Formula & System & Functional & Remark & Result \\
\hline
non-crystalline In–Ga–Zn oxide with [In]:[Ga]:[Zn] = 2:3:1 & O atom (bonded to 3 In and 1 Zn at 1.97 to 2.36 Å), defect-free, quenched sample 6 & LAK on r²SCAN geometries & such values missed their lab check; a learned potential made the glass & ¹⁷O C_Q -1.59 MHz \\
non-crystalline In–Ga–Zn oxide with [In]:[Ga]:[Zn] = 3:2:1 & O atom (bonded to 3 In and 2 Zn at 2.06 to 2.51 Å), defect-free, quenched sample 6 & r²SCAN with semicore states & such values missed their lab check; a learned potential made the glass; the sign means little, as η is near 1 & ¹⁷O C_Q -1.27 MHz \\
In-Zn-O in the amorphous phase (In:Zn at. ratio 1:1) & O atom (bonded to 4 Zn; 3.36 Å from the defect) at an O vacancy (charge +2; the missing O was bonded to 2 In and 2 Zn; nearest metals Zn at 2.4 Å, In at 2.5 Å, Zn at 2.7 Å, In at 2.8 Å and Zn at 2.9 Å) & r2SCAN & such values missed their lab check; a learned potential made the glass & ¹⁷O C_Q 2.66 MHz; EFG asymmetry parameter η 0.39 \\
amorphous In-Ga-Zn oxide (In:Ga:Zn = 3:1:1) & O atom (bonded to 2 In and 1 Zn at 1.89 to 2.09 Å), defect-free, quenched sample 8 & LAK on r²SCAN geometries & such values missed their lab check; a learned potential made the glass & ¹⁷O C_Q 4.26 MHz \\
Ga-Zn-O in the amorphous phase (Ga:Zn at. ratio 1:5) & O atom (bonded to 4 Zn; 3.57 Å from the defect) at interstitial H (charge -1; as H on metal; nearest metals Zn at 1.6 Å, Zn at 1.8 Å, Zn at 3.0 Å, Zn at 3.0 Å and Zn at 3.2 Å) & LAK on r²SCAN geometries & such values missed their lab check; a learned potential made the glass; usually not the lowest form at this charge & ¹⁷O C_Q 2.45 MHz \\
non-crystalline In–Ga–Zn oxide with [In]:[Ga]:[Zn] = 1:1:2 & O atom (bonded to 3 In and 1 Zn; 3.55 Å from the defect) at an O vacancy with one H 3.7 Å away (charge -1; as H on metal; the missing O was bonded to 2 Ga and 1 Zn; the metals nearest to the vacant site are Zn at 1.4 Å, In at 1.9 Å, Zn at 2.3 Å, Ga at 3.0 Å and Zn at 3.3 Å) & HSE06 on r²SCAN geometries & such values missed their lab check; a learned potential made the glass; metals trap two of the electrons, and in HSE06 such forms are almost never as stable as charge +1 & ¹⁷O C_Q 1.62 MHz \\
melt-quenched amorphous InGaZnO₄ (quench rate 270 K/ps) & O atom (bonded to 3 In and 1 Zn; 3.08 Å from the defect) at an O vacancy with one H 4.0 Å away (charge +1; as H on metal; the missing O was bonded to 1 In and 2 Zn; the metals nearest to the vacant site are Zn at 1.8 Å, In at 2.2 Å, Zn at 2.3 Å, In at 2.8 Å and Ga at 3.1 Å) & LAK on r²SCAN geometries & such values missed their lab check; a learned potential made the glass; includes a lasting rearrangement of the glass; the sign means little, as η is near 1 & ¹⁷O C_Q -1.85 MHz \\
Ga-Zn-O in the amorphous phase (Ga:Zn at. ratio 2:1) & O atom (bonded to 2 Ga and 2 Zn at 1.81 to 2.31 Å), defect-free, quenched sample 3 & LAK on r²SCAN geometries & such values missed their lab check; a learned potential made the glass & ¹⁷O C_Q 3.73 MHz \\